- aqueous [Ag(NH3)3]⁺ ion, distorted T-shaped, singlet: B3LYP-D4/C-PCM with no outer waters shortest bond length from Ag to ammonia 2.217 Å, longest bond length from Ag to ammonia 2.493 Å